Simulation summary

According to LDA, a sheet of VOF3 (space group Cmc21) (1 layer) has an electron affinity of 6.8 eV.